First-principles data

* In in Im-3m: r²SCAN CIELAB lightness L* 97, a* value 0.00, color parameter b* 0.00, chroma C* 0.00